DFT results

At the HSE06 on r2SCAN geometries level, an O atom (bonded to 4 In at 2.05 to 2.51 Å) in amorphous In-Ga-Zn-O (In:Ga:Zn = 4:1:1) (sample 7, generated by quenching, no defect introduced) (remark: such values missed their lab check; a learned potential made the glass) shows a ¹⁷O quadrupole coupling C_Q (eQV_zz/h) of 2.85 MHz.

According to LAK on r2SCAN geometries, an O atom (bonded to 2 In, 1 Ga and 1 Zn; 3.19 Å from the defect) at an O vacancy (charge 0; the missing O was bonded to 1 In, 1 Ga and 1 Zn; nearest metals Ga at 1.7 Å, Zn at 1.9 Å, In at 2.4 Å, Zn at 3.0 Å and Zn at 3.5 Å) in amorphous In-Ga-Zn oxide (In:Ga:Zn = 4:2:3) (remark: such values missed their lab check; a learned potential made the glass) has a ¹⁷O quadrupole coupling C_Q (eQV_zz/h) of 2.86 MHz.

At the r2SCAN meta-GGA level, an O atom (bonded to 2 In and 1 Ga; to 3 In and 1 Ga without the defect; 2.70 Å from the defect) at two interstitial H from a split H2 (charge 0; as one H on metal and a hydroxyl; the metals nearest to either H are In at 1.7 Å, Ga at 2.5 Å, In at 2.7 Å, In at 2.8 Å and In at 3.0 Å) in amorphous InGaO_x (In/Ga = 2/1) (remark: such values missed their lab check; a learned potential made the glass) shows a ¹⁷O quadrupole coupling C_Q (eQV_zz/h) of 3.48 MHz and an EFG asymmetry parameter η of 0.54.

According to r2SCAN meta-GGA, an O atom (bonded to 3 Ga; 3.74 Å from the defect) at an O vacancy holding two H (charge +2; as one H on metal and a hydroxyl; the missing O was bonded to 1 In and 2 Ga; nearest metals Ga at 1.8 Å, Ga at 1.9 Å, In at 2.5 Å, Ga at 3.2 Å and Ga at 3.6 Å) in amorphous InGaO_x (In/Ga = 1/5) (remark: such values missed their lab check; a learned potential made the glass) has a ¹⁷O quadrupole coupling C_Q (eQV_zz/h) of 5.68 MHz and an EFG asymmetry parameter η of 0.56.

According to HSE06 on r2SCAN geometries, an O atom (bonded to 1 Ga and 3 Zn at 1.84 to 2.11 Å) (the lower in coupling of 2 such) in amorphous Ga-Zn oxide (Ga:Zn = 1:1) (defect-free, quenched sample 7) (remark: such values missed their lab check; a learned potential made the glass) has a ¹⁷O quadrupole coupling C_Q (eQV_zz/h) of -2.79 MHz.

At the r2SCAN meta-GGA level, an O atom (neighbours Ga at 1.90 Å (which has 5 O), Zn at 1.93 Å (4 O), Zn at 1.97 Å (5 O), In at 2.64 Å (5 O); 2.66 Å from the defect) at an O vacancy (charge +2; the missing O was bonded to 2 In, 1 Ga and 1 Zn; nearest metals In at 2.4 Å, In at 2.5 Å, Ga at 2.6 Å, Zn at 2.9 Å and Zn at 3.0 Å) in amorphous In-Ga-Zn oxide (In:Ga:Zn = 3:2:1) (remark: such values missed their lab check; a learned potential made the glass) shows a ¹⁷O quadrupole coupling C_Q (eQV_zz/h) of -2.84 MHz and an EFG asymmetry parameter η of 0.46.

According to r2SCAN meta-GGA, an O atom (bonded to 3 In; to 4 In without the defect; 1.77 Å from the defect) at an O vacancy (charge +2; the missing O was bonded to 2 In and 1 Ga; nearest metals Ga at 2.1 Å, In at 2.4 Å, In at 2.4 Å, Zn at 2.9 Å and In at 3.5 Å) in amorphous In-Ga-Zn-O (In:Ga:Zn = 10:1:1) (remark: such values missed their lab check; a learned potential made the glass) has a ¹⁷O quadrupole coupling C_Q (eQV_zz/h) of 4.18 MHz and an EFG asymmetry parameter η of 0.35.

At the r2SCAN meta-GGA level, an O atom (of a hydroxyl; neighbours Ga at 1.91 Å (which has 5 O), In at 2.37 Å (6 O); H at 0.974 Å; 0.97 Å from the defect) at interstitial H (charge +1; as a hydroxyl; nearest metals Ga at 2.3 Å, Ga at 2.6 Å, In at 2.6 Å, In at 3.0 Å and Ga at 3.0 Å) in amorphous In-Ga-Zn oxide (In:Ga:Zn = 2:3:1) (remark: such values missed their lab check; a learned potential made the glass; the sign means little, as η is near 1) shows a ¹⁷O quadrupole coupling C_Q (eQV_zz/h) of 6.19 MHz and an EFG asymmetry parameter η of 0.85.

According to LAK on r2SCAN geometries, an O atom (bonded to 2 Ga and 2 Zn; 2.87 Å from the defect) at an O vacancy (charge +2; the missing O was bonded to 3 Ga; nearest metals Ga at 2.3 Å, Ga at 2.4 Å, Ga at 2.7 Å, Zn at 2.9 Å and Ga at 3.1 Å) in amorphous Ga-Zn oxide (Ga:Zn = 2:1) (remark: such values missed their lab check; a learned potential made the glass; includes a lasting rearrangement of the glass) has a ¹⁷O quadrupole coupling C_Q (eQV_zz/h) of 2.55 MHz.

According to HSE06 on r2SCAN geometries, an O atom (bonded to 1 In and 2 Ga at 1.85 to 2.15 Å) in amorphous InGaO_x (In/Ga = 1/2) (sample 5, generated by quenching, no defect introduced) (remark: such values missed their lab check; a learned potential made the glass) has a ¹⁷O quadrupole coupling C_Q (eQV_zz/h) of 5.79 MHz.

At the HSE06 on r2SCAN geometries level, an O atom (neighbours Ga at 1.78 Å (which has 4 O), Zn at 1.98 Å (4 O), In at 2.08 Å (6 O); 3.25 Å from the defect) at an O vacancy with one H 3.4 Å away (charge -1; as H on metal; the missing O was bonded to 2 Ga and 2 Zn; the metals nearest to the vacant site are Zn at 1.3 Å, Zn at 1.6 Å, Ga at 2.3 Å, In at 2.8 Å and Ga at 3.2 Å) in InGaZnO$_{4}$ (amorphous, quench rate = 3 K/ps) (remark: such values missed their lab check; a learned potential made the glass; it may ionize in a larger cell; metals trap two of the electrons, and in HSE06 such forms are almost never as stable as charge +1) shows a ¹⁷O quadrupole coupling C_Q (eQV_zz/h) of 5.01 MHz and an EFG asymmetry parameter η of 0.49.

At the HSE06 on r2SCAN geometries level, an O atom (bonded to 2 In and 2 Zn; 3.56 Å from the defect) at interstitial H (charge -1; as H on metal; nearest metals In at 1.8 Å, In at 2.1 Å, In at 2.4 Å, Zn at 3.0 Å and Zn at 3.1 Å) in amorphous InZnO_x (In/Zn = 2/1) (remark: such values missed their lab check; a learned potential made the glass; usually not the lowest form at this charge) shows a ¹⁷O quadrupole coupling C_Q (eQV_zz/h) of -2.42 MHz.

According to HSE06 on r2SCAN geometries, an O atom (bonded to 1 Ga and 3 Zn; 3.44 Å from the defect) at an O vacancy (charge +2; the missing O was bonded to 2 Ga and 1 Zn; nearest metals Ga at 1.8 Å, Zn at 1.9 Å, Ga at 2.7 Å, In at 3.1 Å and Zn at 3.1 Å) in amorphous In-Ga-Zn-O (In:Ga:Zn = 1:3:6) (remark: such values missed their lab check; a learned potential made the glass) has a ¹⁷O quadrupole coupling C_Q (eQV_zz/h) of -2.66 MHz.

At the r2SCAN meta-GGA level, an O atom (bonded to 4 Zn; 2.74 Å from the defect) at an O vacancy holding one H (charge -1; as H on metal; the missing O was bonded to 4 Zn; nearest metals Zn at 1.6 Å, Zn at 1.8 Å, Zn at 1.8 Å, Zn at 2.5 Å and Zn at 3.4 Å) in amorphous GaZnO_x (Ga/Zn = 1/5) (remark: such values missed their lab check; a learned potential made the glass; metals trap two of the electrons, and in HSE06 such forms are almost never as stable as charge +1) shows a ¹⁷O quadrupole coupling C_Q (eQV_zz/h) of -2.82 MHz and an EFG asymmetry parameter η of 0.77.

At the r2SCAN meta-GGA level, an O atom (bonded to 2 In and 2 Zn; 2.84 Å from the defect) at interstitial H (charge -1; as H on metal; nearest metals Ga at 1.7 Å, Zn at 2.2 Å, In at 2.2 Å, Zn at 2.8 Å and In at 3.1 Å) in amorphous In-Ga-Zn-O (In:Ga:Zn = 1:1:2) (remark: such values missed their lab check; a learned potential made the glass; usually not the lowest form at this charge; the sign means little, as η is near 1) shows a ¹⁷O quadrupole coupling C_Q (eQV_zz/h) of 0.99 MHz and an EFG asymmetry parameter η of 0.99.

According to HSE06 on r2SCAN geometries, an O atom (bonded to 2 Ga and 1 Zn; 1.63 Å from the defect) at an O vacancy holding two H (charge +2; as one H on metal and a hydroxyl; the missing O was bonded to 3 Ga and 1 Zn; nearest metals Ga at 1.8 Å, Ga at 2.0 Å, Ga at 2.4 Å, Zn at 2.7 Å and Ga at 3.5 Å) in amorphous In-Ga-Zn-O (In:Ga:Zn = 1:4:1) (remark: such values missed their lab check; a learned potential made the glass) has a ¹⁷O quadrupole coupling C_Q (eQV_zz/h) of 4.48 MHz.

At the r2SCAN meta-GGA level, an O atom (bonded to 1 In, 1 Ga and 1 Zn; 3.60 Å from the defect) at an O vacancy holding two H (charge 0; as two H on metals; the missing O was bonded to 1 Ga and 3 Zn; nearest metals Zn at 1.7 Å, Zn at 2.0 Å, Ga at 2.3 Å, Zn at 2.9 Å and Ga at 3.2 Å) in amorphous In-Ga-Zn oxide (In:Ga:Zn = 1:3:2) (remark: such values missed their lab check; a learned potential made the glass) shows a ¹⁷O quadrupole coupling C_Q (eQV_zz/h) of 5.54 MHz and an EFG asymmetry parameter η of 0.24.

According to r2SCAN meta-GGA, an O atom (bonded to 2 Ga and 1 Zn at 1.83 to 1.95 Å) in amorphous GaZnO_x (Ga/Zn = 1/2) (sample 7, generated by quenching, no defect introduced) (remark: such values missed their lab check; a learned potential made the glass) has a ¹⁷O quadrupole coupling C_Q (eQV_zz/h) of 4.15 MHz and an EFG asymmetry parameter η of 0.67.

According to LAK on r2SCAN geometries, an O atom (bonded to 2 Ga and 1 Zn; 2.95 Å from the defect) at interstitial H (charge +1; as a hydroxyl; nearest metals Ga at 2.5 Å, In at 2.7 Å, In at 3.0 Å, Zn at 3.0 Å and Ga at 3.1 Å) in amorphous In-Ga-Zn-O (In:Ga:Zn = 1:2:1) (remark: such values missed their lab check; a learned potential made the glass) has a ¹⁷O quadrupole coupling C_Q (eQV_zz/h) of 4.58 MHz.

According to HSE06 on r2SCAN geometries, an O atom (bonded to 3 In at 2.06 to 2.35 Å) in In$_{2}$O$_{3}$ in the amorphous state (sample 5, generated by quenching, no defect introduced) (remark: such values missed their lab check; a learned potential made the glass) has a ¹⁷O quadrupole coupling C_Q (eQV_zz/h) of 5.16 MHz.

At the LAK on r2SCAN geometries level, an O atom (neighbours Ga at 1.89 Å (which has 5 O), Zn at 1.90 Å (4 O), Zn at 1.91 Å (5 O); 3.95 Å from the defect) at an O vacancy (charge 0; the missing O was bonded to 1 In and 3 Zn; nearest metals Zn at 1.5 Å, In at 1.9 Å, Zn at 2.3 Å, Zn at 2.5 Å and Zn at 3.7 Å) in amorphous In-Ga-Zn oxide (In:Ga:Zn = 2:1:2) (remark: such values missed their lab check; a learned potential made the glass) shows a ¹⁷O quadrupole coupling C_Q (eQV_zz/h) of 3.69 MHz and an EFG asymmetry parameter η of 0.40.

According to LAK on r2SCAN geometries, an O atom (bonded to 4 In; 2.91 Å from the defect) at an O vacancy (charge 0; the missing O was bonded to 3 In; nearest metals In at 2.3 Å, In at 2.3 Å, In at 2.4 Å, In at 2.8 Å and In at 3.2 Å) in amorphous InZnO_x (In/Zn = 5/1) (remark: such values missed their lab check; a learned potential made the glass) has a ¹⁷O quadrupole coupling C_Q (eQV_zz/h) of 2.40 MHz.

At the r2SCAN meta-GGA level, an O atom (bonded to 1 In and 3 Zn; 3.29 Å from the defect) at an O vacancy with one H 2.9 Å away (charge -1; as H on metal; the missing O was bonded to 4 Zn; the metals nearest to the vacant site are Zn at 1.5 Å, Zn at 1.6 Å, Zn at 1.8 Å, Zn at 2.3 Å and Zn at 3.2 Å) in amorphous InZnO_x (In/Zn = 1/2) (remark: such values missed their lab check; a learned potential made the glass; it may ionize in a larger cell; metals trap two of the electrons, and in HSE06 such forms are almost never as stable as charge +1) shows a ¹⁷O quadrupole coupling C_Q (eQV_zz/h) of 3.23 MHz and an EFG asymmetry parameter η of 0.65.

At the HSE06 on r2SCAN geometries level, an O atom (bonded to 4 In; 2.68 Å from the defect) at an O vacancy with one H 3.9 Å away (charge +1; as H on metal; the missing O was bonded to 1 In and 3 Zn; the metals nearest to the vacant site are Zn at 2.0 Å, Zn at 2.1 Å, Zn at 2.4 Å, In at 2.5 Å and In at 3.0 Å) in amorphous In-Ga-Zn-O (In:Ga:Zn = 3:1:1) (remark: such values missed their lab check; a learned potential made the glass) shows a ¹⁷O quadrupole coupling C_Q (eQV_zz/h) of -2.35 MHz.

According to HSE06 on r2SCAN geometries, an O atom (bonded to 3 In and 1 Ga at 1.88 to 2.56 Å) in amorphous InGaO_x (In/Ga = 1/1) (sample 7, generated by quenching, no defect introduced) (remark: such values missed their lab check; a learned potential made the glass) has a ¹⁷O quadrupole coupling C_Q (eQV_zz/h) of 3.82 MHz.

According to HSE06 on r2SCAN geometries, an O atom (bonded to 2 Ga and 1 Zn; 3.99 Å from the defect) at interstitial H (charge -1; as a hydroxyl; nearest metals Ga at 2.3 Å, Ga at 2.5 Å, Ga at 2.6 Å, Zn at 2.7 Å and Ga at 2.9 Å) in amorphous GaZnO_x (Ga/Zn = 5/1) (remark: such values missed their lab check; a learned potential made the glass; metals trap two of the electrons) has a ¹⁷O quadrupole coupling C_Q (eQV_zz/h) of 4.82 MHz.

According to r2SCAN meta-GGA, an O atom (bonded to 3 In and 1 Zn; 2.83 Å from the defect) at an O vacancy (charge +2; the missing O was bonded to 1 In and 3 Zn; nearest metals Zn at 1.9 Å, Zn at 2.1 Å, In at 2.5 Å, Zn at 2.6 Å and Zn at 3.1 Å) in amorphous In-Ga-Zn-O (In:Ga:Zn = 2:1:3) (remark: such values missed their lab check; a learned potential made the glass) has a ¹⁷O quadrupole coupling C_Q (eQV_zz/h) of 1.75 MHz and an EFG asymmetry parameter η of 0.38.

According to r2SCAN meta-GGA, an O atom (bonded to 1 In, 1 Ga and 2 Zn; 3.43 Å from the defect) at an O vacancy (charge +2; the missing O was bonded to 4 Zn; nearest metals Zn at 1.9 Å, Zn at 2.0 Å, Zn at 2.2 Å, Zn at 2.5 Å and Zn at 3.4 Å) in amorphous In-Ga-Zn-O (In:Ga:Zn = 1:1:4) (remark: such values missed their lab check; a learned potential made the glass; includes a lasting rearrangement of the glass) has a ¹⁷O quadrupole coupling C_Q (eQV_zz/h) of 2.35 MHz and an EFG asymmetry parameter η of 0.87.

According to HSE06 on r2SCAN geometries, an O atom (bonded to 3 In and 1 Zn; 3.15 Å from the defect) at an O vacancy with one H 2.6 Å away (charge -1; as H on metal; the missing O was bonded to 2 In and 2 Zn; the metals nearest to the vacant site are Zn at 1.6 Å, In at 1.9 Å, In at 2.1 Å, Zn at 2.5 Å and Zn at 3.5 Å) in amorphous In-Ga-Zn-O (In:Ga:Zn = 2:1:1) (remark: such values missed their lab check; a learned potential made the glass; metals trap two of the electrons, and in HSE06 such forms are almost never as stable as charge +1) has a ¹⁷O quadrupole coupling C_Q (eQV_zz/h) of 1.46 MHz.